Simulation summary

Calculations on a pair made of substitutional N and substitutional As (N_C–As_C) in carbon (Fd-3m) (ground-state configuration in each charge state) with r2SCAN meta-GGA yield a relaxation volume in charge state 0 of 12.6 Å^3, a lowest (most negative or least positive) strain derivative of the formation energy among defect orientations, (001) biaxial tension, q = 0 of -777 meV/%, an upper bound over defect orientations of the formation energy change per unit tensile biaxial strain in the (001) plane, defect charge 0 of -351 meV/%, a rate of change of the formation energy with uniaxial-stress tensile strain along [110], q = 0, lowest value over orientations of -504 meV/% and a dE_f/dε for uniaxial stress ∥ [110] (ε > 0 in tension, q = 0, max. over orientations) of -93 meV/%.
Calculations on the gas-phase ion-pair formation e⁻ + BH(OMe) → B(OMe)⁺ + H⁻ + e⁻ with ωB97M-V//ωB97X-D3(BJ) (remark: not checked against measurements) yield a 0 K thermochemical limit for the reaction of 10.52 eV.